First-principles data

gaseous Cu(CO)3, name: tricarbonylcopper
functional: PBE0-D3(BJ)//ωB97X-D3(BJ)
remark: not checked against measurements
vertical ionization potential: 6.43 eV
first adiabatic ionization energy: 6.31 eV
VEA: 0.84 eV
adiabatic electron affinity (EA_a): 0.98 eV
anion vertical detachment energy: 1.05 eV

Ru (0001), bare, inhibitor layer of trimethoxy(propyl)silane (bound by Si(nPr)(OMe)3 → SiC6H15O3* + ½ H2), 1.57 nm² cell
functional: r2SCAN+rVV10
remark: this method missed its lab check on layers' densities and losses
saturated surface coverage, with filling stopped when sites run out or the energy gain per further molecule is more than 1.1 eV below that of the first: 1.9 molecules per nm²

β-Ga2O3, erbium at the gallium position, octahedral Ga site, neutral, averaged over directions
functional: r2SCAN + T-matrix and Boltzmann transport
remark: this method missed its lab check
defect concentration for a 10% reduction in lattice thermal conductivity at 300 K: 2.2e+19 cm⁻³
defect concentration for a 50% reduction in lattice thermal conductivity at 300 K: 5.3e+20 cm⁻³

gas-phase dissociation OsMe3 → OsMe2 + CH3
functional: CCSD(T)//ωB97X-D3(BJ)
remark: not checked against measurements
bond dissociation energy at 0 K: 2.57 eV

F_O in amorphous Ga-Zn oxide (Ga:Zn = 1:5)
functional: r2SCAN
remark: a learned potential made the glass; not checked against measurements
site-to-site standard deviation of the oxygen vacancy filling energy (from ½F2, charge 0 → +1, EF at the conduction band minimum): 0.20 eV
site-to-site standard deviation of the oxygen vacancy filling energy (from ½F2, charge +2 → +1, EF at the conduction band minimum): 0.47 eV

a-InGaZnO (In:Ga:Zn = 4:1:1), O atom (neighbours In at 2.17 Å (which has 6 O), In at 2.20 Å (6 O), In at 2.35 Å (6 O), In at 2.36 Å (5 O); 3.47 Å from the defect) at an O vacancy holding one H (charge -1; as H on metal; the missing O was bonded to 4 In; nearest metals In at 1.8 Å, In at 2.0 Å, In at 2.6 Å, In at 2.8 Å and In at 3.4 Å)
functional: HSE06 ΔSCF on r2SCAN geometries
remark: not checked against measurements; a learned potential made the glass; it may ionize in a larger cell; metals trap two of the electrons, and in HSE06 such forms are almost never as stable as charge +1; without the cell's charged background, about 0.2 eV higher per unit of positive charge
O 1s core-level shift (CLS) from the mean O binding energy in the pristine film: -0.38 eV

CHF3 adsorbed on W(110), with half a layer of O in threefold hollows (2×1), coverage 0.88 per nm², intact
functional: r2SCAN+rVV10
remark: not checked against measurements
electronic adsorption energy ΔE_ads, exothermic negative: -0.33 eV

(110) 180° DW in the tetragonal phase of BaTiO3, at -2.5% biaxial strain across the polar axis
functional: PBEsol
remark: not checked against measurements
wall energy: 33.5 mJ/m²
areal energy barrier for rigid domain-wall motion by one step: 81.4 mJ/m²
domain-to-domain polarization change, ΔP: 101.7 μC/cm2

gas-phase dissociative ionization e⁻ + AlCl(NEtMe) → Al(NEtMe)⁺ + Cl + 2 e⁻
functional: PBE0-D3(BJ)//ωB97X-D3(BJ)
remark: not checked against measurements
thermochemical threshold at 0 K: 11.03 eV

Pca2_1 Hf0.5Zr0.5O2:(Gd,Ge) with 6.25% Gd and 3.12% Ge on the cation sublattice and 1.56% charge-compensating V_O on the O sublattice, stress-free, one quasi-random Zr15Hf14Gd2GeO63 cell
functional: HSE06 on r2SCAN+rVV10 geometries
remark: not checked against measurements; 4f levels left out
computed Eg (counting any defect levels): 5.2 eV

α-cristobalite SiO2(101) surface with 4.9 single silanol groups per nm², C atom (in C6H15O3Si; bonded to 2 H, O and C; one of 3 alike) of the adsorbed product of the step O-H* + Si(OEt)4 → O-Si(OEt)3* + EtOH, coverage 0.61 per nm²
functional: PBEsol ΔSCF on r2SCAN+rVV10 geometries
remark: not checked against measurements; the product may have lower forms
core-level C 1s binding-energy shift (relative to C bonded to 2 H, O and C in gaseous Si(OEt)4): 0.15 eV

Si, defect pair of nitrogen at a substitutional site and carbon at a substitutional site, in its lowest form at each charge
functional: HSE06
relaxation volume in charge state 0: -35.5 Å^3
rate of change of formation energy with (001) in-plane biaxial tensile strain at charge 0: 273 meV/%
lowest slope of formation energy vs. tensile strain among defect orientations, uniaxial stress along [110], charge 0: 30 meV/%
strain sensitivity of the defect formation energy under [110] uniaxial tensile stress, signed maximum over orientations (q = 0): 226 meV/%

wurtzite AlN alloyed with Ca and Ti at 16.7% and 16.7% of the cation sites, respectively, (0001) film at +2% biaxial strain, one quasi-random Al32Ca8Ti8N48 cell, single domain
functional: LDA
remark: not checked against measurements
elastic constant C11: 269 GPa
elastic constant C12: 125 GPa
elastic constant C13: 116 GPa
elastic constant C33: 188 GPa
elastic constant C44: 93 GPa

CaCdPb (P-62m), r2SCAN structure
functional: r2SCAN + Boltzmann transport with a constant mean free path
remark: this method missed its lab check
Hall carrier concentration nH at 295 K (from the magnitude of the mean RH): 0.418 ×10²² cm⁻³
μH/λ at 295 K (mean free path λ in nm): 2.55 cm²/Vs

amorphous MoO3 with 4.1 OH per nm² (a model of molybdenum's native oxide), reaction Ru(acac)2(CO)2 → Ru(acac)2(CO)* + CO (Ru(acac)2(CO)2 = bis(acetylacetonato)dicarbonylruthenium), 1.46 nm² cell
functional: HSE06-D3(BJ)//r2SCAN+rVV10
remark: not checked against measurements; one patch of a glass that a learned potential made
net reaction energy with reactants and products at infinite separation: -0.29 eV

Cu (Fm-3m), free-standing 1.77 nm thick (110) film, 14 atomic layers, 300 K, current along [1-10]
functional: PBEsol on rescaled r2SCAN geometries
remark: not checked against measurements
ballistic-limit G/W: 26.8 G₀/nm
conductance per unit cross-section in the ballistic limit: 1.18 ×10¹⁵ S/m²
ballistic conductance per area normalized to the bulk value: 0.995
σ/σ_bulk in the constant relaxation time approximation with τ = τ_bulk: 0.929

CaMg2 (P63/mmc), r2SCAN structure
functional: r2SCAN + Boltzmann transport with a constant mean free path
remark: this method missed its lab check; the bands' parts of the mean Hall coefficient nearly cancel, so unequal scattering could change even its sign
ordinary low-field Hall coefficient RH for B ∥ a at 295 K (negative for electrons): 3.46 ×10⁻¹⁰ m³/C
ordinary weak-field Hall coefficient at 295 K with the field along the c axis (negative for electron-like carriers): 2.42 ×10⁻¹⁰ m³/C
orientationally averaged weak-field ordinary Hall coefficient at 295 K: 3.11 ×10⁻¹⁰ m³/C

InGaZnO4 with an amorphous structure, O atom (of those within 4 Å) whose 1s level changes most at an O vacancy holding one H (charge +1)
functional: HSE06 on r2SCAN geometries
remark: such values missed their lab check; a learned potential made the glass; some sites aren't minima in HSE06; some sites include a lasting rearrangement of the glass
mean magnitude of the ¹⁷O quadrupolar coupling constant C_Q over 48 sites: 3.72 MHz
min abs(C_Q) of ¹⁷O over 48 sites: 1.20 MHz
48-site maximum of the magnitude of C_Q = eQV_zz/h for O-17: 7.10 MHz
1σ width of the distribution of oxygen-17 quadrupolar coupling (C_Q) magnitudes over 48 sites: 1.56 MHz
site-averaged magnitude of C_Q for ¹⁷O coordinated to 1 Ga and 2 Zn (3 sites): 4.37 MHz
site-averaged magnitude of C_Q for ¹⁷O coordinated to 2 In and 1 Ga (3 sites): 5.72 MHz

reaction C2H2* → 2 CH* on Mo/N-terminated β-Mo2N(001)
functional: harmonic transition-state theory on r2SCAN+rVV10//rev-vdW-DF2
remark: the same calculation in rev-vdW-DF2 missed its lab check on barriers
log10 k_fwd (s⁻¹) at 200 °C: -3.8
log10 k_fwd (s⁻¹) at 300 °C: -0.8
log10 k_fwd (s⁻¹) at 400 °C: 1.3
common logarithm of the rate constant of the back reaction in s⁻¹ per site, at 300 °C and unit coverages: -10.9
log10 of the reaction probability per incident gas molecule at 300 °C: 0.0

gas-phase electron-impact dissociative ionization e + C2F3Cl → CF2CCl⁺ + F + 2e, parent molecule: chlorotrifluoroethylene
functional: CCSD(T)//ωB97X-D3(BJ)
remark: a ground state's spin is unsure
thermochemical threshold at 0 K: 14.50 eV

a-InGaZnO (In:Ga:Zn = 3:1:1), nearest metal to an H on metal at interstitial H (charge -1)
functional: HSE06 ΔSCF on r2SCAN geometries
remark: not checked against measurements; a learned potential made the glass; without the cell's charged background, about 0.2 eV higher per unit of positive charge; some sites include a lasting rearrangement of the glass; most sites probably have a lower form
average Zn 2p chemical shift at 4 zinc sites from the mean zinc binding energy in the defect-free film: 0.08 eV
Zn 2p binding energy minus its mean value in the defect-free film (minimum over 4 Zn sites): -0.21 eV
highest Zn 2p core-level shift among 4 Zn sites, relative to the mean Zn 2p binding energy of the defect-free film: 0.36 eV

Y-doped monoclinic ZrO2 (P21/c) with Y on 18.8% of cation sites and charge-compensating vacancies on 4.69% of O sites, stress-free, one quasi-random Zr26Y6O61 cell
functional: r2SCAN
remark: not checked against measurements; the polar phase is strongly distorted; a more distorted form of the stress-free polar phase is lower
energy difference from the polar Pca2_1 phase, E − E(Pca2_1): -23.8 meV per formula unit

gaseous AlMe3(AsH3), name: (arsine)trimethylaluminium
functional: PBE0-D3(BJ)//ωB97X-D3(BJ)
remark: not checked against measurements
vertical ionization potential: 8.92 eV
first adiabatic ionization energy: 8.08 eV
adiabatic electron affinity (anion is a weakly bound complex of fragments): 0.42 eV
vertical detachment energy (VDE) of the anion as a loosely bound fragment complex: 2.67 eV

V_O–N complex near the a-Al2O3/a-InGaZn4O7 interface, 6.4 Å into the amorphous InGaZn4O7 from interface 1
functional: HSE06
remark: one site in one model; includes a wider rearrangement of the stack; not checked against measurements
binding energy with respect to atomic N (positive = exothermic binding), q = +1 → +1: 3.56 eV

gas-phase dissociative ionization e⁻ + SiMeI → SiMe + I⁺ + 2 e⁻
functional: ωB97M-V//ωB97X-D3(BJ)
remark: not checked against measurements
thermochemical threshold at 0 K: 13.39 eV

gas-phase dissociative ionization e⁻ + InF3(OMe2) → InF2(OMe2) + F⁺ + 2 e⁻
functional: r2SCAN-D4//ωB97X-D3(BJ)
remark: not checked against measurements
thermochemical threshold at 0 K: 22.16 eV

removal of one bromine atom from an isolated BBr3(CO) molecule to leave BBr2(CO)
functional: ωB97M-V//ωB97X-D3(BJ)
remark: not checked against measurements
bond dissociation energy at 0 K: 2.66 eV

Ce impurity replacing Hf at the 180° DW on (100) in the polar o-phase (Pca2_1) of Hf0.5Zr0.5O2, with the tetragonal pattern reversed and the polar layers in register, cations ordered in planes that alternate along c, charge 0, defect at (0, 0, 0) of the non-polar parent's cell, one defect per 51 Å² of wall, wall moving with oxygen crossing the cation plane
functional: r2SCAN on r2SCAN+rVV10 geometries
remark: not checked against measurements
clean-wall barrier for an equal wall area: 0.105 eV

MoOCl4···H2O reactant complex on the gas-phase addition pathway to Mo(OH)2Cl4, singlet
functional: ωB97X-D3(BJ)
r(H–O) of the scissile bond: 0.97 Å
hydrogen-oxygen bond order from Mayer analysis for the bond that the reaction breaks: 0.96
molybdenum–oxygen distance for the bond that the reaction forms: 2.44 Å
Mayer bond index of the Mo-O bond that the reaction creates: 0.29
hydrogen–oxygen distance for the bond that the reaction forms: 4.49 Å
Mayer bond index of the H-O bond that the reaction creates: 0.00

Ti (P63/mmc), I1 stacking fault on (0001), under 3% tensile strain along the plane's normal, counting the work against that constant stress
functional: r2SCAN
remark: rough
expansion normal to the fault plane: 0.05 Å

the Σ33 (714)[11-2] symmetric tilt grain boundary in fcc Rh
functional: r2SCAN
remark: this method missed its lab check
grain boundary energy: 1.587 J m⁻²
interface excess volume per area: 0.34 Å

N transfer from adsorbed HCN to the Si/Ti-terminated C54-TiSi2(131) surface (unit cell with a < b < c) to give CH* and N*
functional: harmonic transition-state theory on rev-vdW-DF2
remark: this method missed its lab check on barriers; the surface itself rearranges
log10 k_fwd (s⁻¹) at 200 °C: 6.5
log10 k_fwd (s⁻¹) at 300 °C: 7.6
log10 k_fwd (s⁻¹) at 400 °C: 8.5